PBEsol run on MnFeB (space group P63mc), (10-10) surface, spin-unpolarized finished: E_surf = 3.40 J/m^2
r2SCAN run on Na3BiO4 (space group P2/c), (010) surface finished: E_surf = 0.69 J/m^2
r2SCAN run on Mg2SiO4 (space group I4/mmm), (101) surface (remark: perhaps lowered by a distortion) finished: E_surf = 0.47 J/m^2
r2SCAN run on BaMgO2 (space group Pnma), (001) surface finished: E_surf = 0.62 J/m^2
r2SCAN+U run on Mn2TiTcO6 (space group Pc), (100) surface (remark: may be polar) finished: E_surf = 1.46 J/m^2
r2SCAN run on Ti3V2Os3 (space group R-3m), (01-12) surface finished: E_surf = 3.10 J/m^2
r2SCAN run on CaMnBeP2 (space group P21/c), (12-1) surface finished: E_surf = 0.65 J/m^2
r2SCAN run on Fe6SiB (space group P21/m), (110) surface finished: E_surf = 2.04 J/m^2
r2SCAN+U run on CaLaCuFeO5 (space group P4mm), (201) surface (remark: may be polar) finished: E_surf = 1.13 J/m^2
r2SCAN run on CaSn2O4 (space group Imma), (121) surface finished: E_surf = 0.73 J/m^2
r2SCAN run on Ca2C (space group P42/mnm), (201) surface finished: E_surf = 0.32 J/m^2
r2SCAN+rVV10 run on TlInSe2 (space group I4/mcm), (110) surface (remark: may be polar) finished: E_surf = 0.72 J/m^2
r2SCAN run on ScHf3N4 (space group Pm-3m), (100) surface finished: E_surf = 1.62 J/m^2
r2SCAN run on CaLa2Fe3C6 (space group Amm2), (131) surface finished: E_surf = 1.29 J/m^2
r2SCAN run on HoFe4Al8 (space group I4/mmm), (101) surface finished: E_surf = 1.88 J/m^2
r2SCAN run on Cs2Se2O7 (space group P21), (11-2) surface (remark: perhaps lowered by a distortion) finished: E_surf = 0.18 J/m^2
r2SCAN run on Ti2BC (space group Pmma), (001) surface finished: E_surf = 2.05 J/m^2
r2SCAN run on PrCd3 (space group Fm-3m), (110) surface finished: E_surf = 0.82 J/m^2
r2SCAN run on Cu3Au-type TiPt3, (211) surface finished: E_surf = 2.24 J/m^2
r2SCAN+U run on SrGdMnCrO6 (space group P21), (001) surface finished: E_surf = 1.39 J/m^2
r2SCAN run on tetragonal NaAlH4, (112) surface finished: E_surf = 0.24 J/m^2
PBEsol run on Cu3Sn (space group Pmma), (010) surface finished: E_surf = 0.99 J/m^2
r2SCAN run on LiSbO3 (space group Pnna), (012) surface finished: E_surf = 1.29 J/m^2
r2SCAN run on Na4Li7Cu3SnTe9 (space group C2221), (710) surface finished: E_surf = 0.29 J/m^2
r2SCAN run on Lu2NiIn2Sn4 (space group Cmmm), (151) surface, spin-unpolarized finished: E_surf = 0.91 J/m^2
r2SCAN run on Lu3MgZrN5 (space group Cm), (010) surface finished: E_surf = 1.28 J/m^2
r2SCAN run on CaPdSn (space group Pnma), (100) surface finished: E_surf = 1.05 J/m^2
r2SCAN run on NbRh2Pd (space group R-3m), (0001) surface finished: E_surf = 2.15 J/m^2
r2SCAN run on KNa2Sb (space group Pmmn), (111) surface (remark: perhaps lowered by a distortion) finished: E_surf = 0.31 J/m^2
r2SCAN run on Ti6CN3 (space group P21/m), (10-2) surface finished: E_surf = 2.07 J/m^2
r2SCAN run on NbB (space group I41/amd), (116) surface finished: E_surf = 3.28 J/m^2
r2SCAN run on GeMoO4 (space group P2/c), (120) surface finished: E_surf = 1.15 J/m^2